| Crystal | Symmetry | Theory | Result |
|---|---|---|---|
| Ca2CoC4 | Ibam | DFT (r2SCAN) | main component V_zz of the EFG tensor at Ca -2.08 ×10²¹ V/m²; asymmetry parameter η of the Ca EFG tensor 0.75; absolute value of eQV_zz/h at the calcium nucleus 2.05 MHz; max. NQR freq. (Ca) 0.414 MHz; main component V_zz of the EFG tensor at Co 3.60 ×10²¹ V/m²; asymmetry parameter η of the Co EFG tensor 0.98 |
| Sc3Mg3Pd2 | P-62m | DFT (r2SCAN) | nearest-neighbour Sc–Pd distance 2.80 angstrom; nearest-neighbour Mg–Pd distance 2.98 angstrom |